{"formula": "monoclinic CuCrGeS4", "sg": "No. 12", "case": "neutral Ge antisite on the S site (next to 1 Cr, 1 Cu and 2 Ge), simulation box of 28 atoms", "xc": "r2SCAN+rVV10", "remark": "doubtful: the moment doesn't fit the electron count, so bands are partly filled on this k-mesh", "net spin moment of the cell [μB]": 1.222, "largest spin moment on one atom [μB]": 2.871}
{"formula": "monoclinic Cd5ZnS5Se", "sg": "No. 8", "xc": "RS-DDH", "calculated widest gap near the Fermi level [eV]": 2.374, "calculated gap between filled and empty levels [eV]": 2.374}
{"formula": "orthorhombic In2VO5", "sg": "No. 63", "case": "(010) surface plane, 10.7 Å thick film", "xc": "r2SCAN meta-GGA", "magnetic moment [μB/atom]": 0.12}
{"formula": "K4Ta3BiO12", "sg": "Im-3m", "case": "Ti substituting for Ta, 1 in 6", "xc": "r2SCAN+D3(BJ)-ATM", "substitution energy [eV]": 2.56}
{"formula": "Co7Ag3", "sg": "Amm2", "xc": "r2SCAN meta-GGA", "lattice constant a [Å]": 4.091, "lattice constant b [Å]": 2.686, "lattice constant c [Å]": 24.03, "density [g/cm³]": 9.259, "mean distance to the nearest neighbour [Å]": 2.470, "mean distance from Ag to its 10 nearest neighbours [Å]": 2.703}
{"formula": "tetragonal Au14ZnIn", "sg": "No. 123", "case": "Pd on the Au site (site 2 of 5), 1 out of 28", "xc": "optB88-vdW", "remark": "doubtful: it includes the strain energy of another functional's geometry", "substitution energy [eV]": -0.29}
{"formula": "hexagonal Ti6VSb2", "sg": "No. 189", "case": "neutral interstitial N, simulation box of 27 atoms", "xc": "GGA-PBEsol", "density of states within about 0.4 eV of the Fermi level [states/eV per atom]": 0.976}
{"formula": "orthorhombic Sn2SiN4", "sg": "No. 74", "xc": "r2SCAN meta-GGA", "volume [Å³/atom]": 11.5}
{"formula": "Hf2Te", "case": "film with its surfaces parallel to the (100) planes, ~8 Å thick, outermost Hf replaced by Ti", "xc": "HISS", "remark": "doubtful: this k-mesh is coarse for a metal", "work function [eV]": 3.69}
{"formula": "nickel orthosilicate spinel", "case": "C on the O site, 12.5% C-doped", "xc": "rSCAN", "net spin moment of the cell [μB]": 6, "largest spin moment on one atom [μB]": 1.666}
{"formula": "Nb2PtGa3", "sg": "P63/mmc", "case": "(10-10) surface, 13.4 Å film", "xc": "BEEF-vdW", "density of states within about 0.2 eV of the Fermi level [states/eV per atom]": 0.554}
{"formula": "Mo2SSe2Te", "case": "Sb substituting for Te in a sheet, 12.5% Sb", "xc": "DFT-LDA", "remark": "doubtful", "ionization potential [eV]": 5.29}
{"formula": "Sr2Al7Si", "sg": "P-4m2", "case": "neutral Sr interstitial, 40-atom cell", "xc": "HSE06 hybrid DFT", "density of states within about 0.4 eV of the Fermi level [states/eV per atom]": 0.273}
{"formula": "rhombohedral GaAlAsSb", "sg": "No. 160", "case": "(11-20) surface plane, 10.4 Å thick film", "xc": "PET-MAD-S 1.6 (machine-learned potential)", "surface energy [J/m2]": 0.61}
{"formula": "cubic yttrium hexaboride (YB6)", "sg": "No. 221", "case": "Sn on the Y site, 1 out of 8", "xc": "TM", "density of states within about 0.4 eV of the Fermi level [states/eV per atom]": 0.128}
{"formula": "trigonal Pd4Ag5Sn3", "sg": "No. 156", "case": "Cd on the Ag site (site 2 of 5), 1 out of 20", "xc": "HSE06 hybrid DFT", "density of states within about 0.4 eV of the Fermi level [states/eV per atom]": 0.301}